Within DFT-r2SCAN, MgAgSe2O6 (C2/m) is found to have a Se–neighbour distance averaged over the 3 closest atoms of 1.706 Å.
In2GaAl2N5 (I-4m2) was studied in DFT-HSE06, where its calculated minimum direct band gap equals 2.180 eV.
Within DFT-HSE06, vacancy-ordered double perovskite cesium hexabromostannate(IV) is found to have a volume per atom of 38.4 Å3/atom.
O$_{4}$Sb$_{2}$Sr (C2/m, no. 12) was studied in DFT-r2SCAN (remark: doubtful: it includes the strain energy of another functional's geometry), where its ΔE$_{f}$ equals -2.07 eV atom⁻¹.
Within DD-RSH-CAM, As$_{2}$CsMg$_{4}$P (P4/mmm, no. 123) is found to have a calculated minimum direct band gap of 2.227 eV.
Within DFT-HSE06, ordered TlAuSe$_{1.5}$S$_{0.5}$ (Amm2, no. 38) (+2.4% uniaxial deformation along [010]) (remark: doubtful) is found to have a calculated minimum direct band gap of 1.245 eV.
Within AM05, RuRh3 (P-6m2) is found to have a DOS within ~0.2 eV of E$_{F}$ of 1.341 states/eV per atom and a ⟨v$_{F}$⟩ of 4.029 10⁵ m/s.
Within DFT-PBEsol, AuPt$_{7}$ (Fm-3m, no. 225) (remark: without LO-TO splitting) is found to have a highest phonon wavenumber at q = 0 (without LO–TO splitting) of 200 cm^-1.
Si$_{2}$TiW (P4mm, no. 99) was studied in DFT-PBEsol, where its calculated band gap E$_{g}$ equals 0.00 eV.
C$_{3}$HfTa$_{2}$ (Immm, no. 71) was studied in TM, where its volume per atom equals 11.4 Å3/atom.
ordered LiBS$_{0.5}$TeSe$_{0.5}$ (C2, no. 5) was studied in DFT-r2SCAN, where its effective mass of electrons equals 0.42 m_e.
Within optB88-vdW, CPbSi$_{4}$ (Imm2, no. 44) (-3.6% strain along the [010] axis, no transverse cell relaxation) is found to have a DOS within ~0.2 eV of E$_{F}$ of 0.272 states/eV per atom and a uniaxial stress σ (positive in tension) of -5.986 GPa.